Simulation summary

[r2SCAN (our DFT code, unrelaxed)] a-Ti0.50Si0.50/Si (contact sample 23, dopant: B_Si, plane 3, site 1, NN: 4 Si): segregation energy relative to the bulk = -0.701 eV, electron injection barrier shift = 0.324 eV
[PET-MAD (a learned potential, unrelaxed)] Si0.5Ge0.5 contacted by amorphous Ti0.50(Si,Ge)0.50 (sample 11) with S in place of Ge at site 3 of plane 1 (neighboring atoms: 1 Ge, 3 Si): segregation energy relative to the bulk = -0.633 eV
[HSE06 with spin–orbit coupling] Se substituting for Ge in plane 3 (site 5, 2 Ge and 2 Si neighbors) at the a-Ti0.50(Si,Ge)0.50/Si0.5Ge0.5 interface, wide sample 7: segregation energy relative to the bulk = -1.86 eV, electron injection barrier shift = -0.390 eV
[r2SCAN (VASP, relaxed)] S_Si at the a-Ti0.50Si0.50/Si contact (plane 4, site 8, 4 Si neighbours, wide sample 9): segregation energy relative to the bulk = -0.598 eV, electron injection barrier shift = -0.533 eV, excess volume introduced by the dopant = 0.309 Å3
[PET-MAD (a learned potential, unrelaxed)] Ga dopant occupying Si site 3 in plane 1 of an amorphous Ti0.50Si0.50 contact to Si (2 Ti and 3 Si nearest neighbors, sample 15): segregation energy relative to the bulk = -0.394 eV
[r2SCAN (VASP, relaxed)] Al_Si at the a-Ti0.50Si0.50/Si contact (plane 4, site 6, 4 Si neighbours, wide sample 6): segregation energy relative to the bulk = -0.58 eV, electron injection barrier shift = 0.371 eV, excess volume introduced by the dopant = 3.52 Å3
[HSE06 with spin–orbit coupling] interstitial Sb in the amorphous film of an a-Ti0.50(Si,Ge)0.50/Si0.5Ge0.5 contact (site 3, 4 Ti, 3 Ge and 3 Si neighbors, sample 17): segregation energy relative to the bulk = -1.88 eV, electron injection barrier shift = -0.0137 eV
[PET-MAD (a learned potential, unrelaxed)] interstitial Ga in the amorphous film of an a-Ti0.50(Si,Ge)0.50/Si0.5Ge0.5 contact (site 1, 2 Ti, 4 Ge and 1 Si neighbors, sample 13): segregation energy relative to the bulk = 1.21 eV
[r2SCAN (VASP, relaxed)] Sb for Si in plane 3 (site 3, with 4 Si as neighbours) at a contact of amorphous Ni0.50Si0.50 on Si, sample 4: segregation energy relative to the bulk = -0.754 eV, electron injection barrier shift = -0.694 eV, excess volume introduced by the dopant = 8.53 Å3
[HSE06 with spin–orbit coupling] Se dopant occupying Si site 3 in plane 1 of an amorphous Ti0.50Si0.50 contact to Si (4 Ti and 2 Si nearest neighbors, sample 14): segregation energy relative to the bulk = -1.54 eV, electron injection barrier shift = -0.0672 eV
[PET-MAD (a learned potential, unrelaxed)] As for Si in plane 2 (site 1, with 4 Si as neighbours) at a contact of amorphous Ti0.50Si0.50 on Si, sample 10: segregation energy relative to the bulk = -0.125 eV
[PET-MAD (a learned potential, unrelaxed)] a-Ni0.50Si0.50/Si (contact sample 4, dopant: Se_Si, plane 2, site 2, NN: 4 Si): segregation energy relative to the bulk = -0.773 eV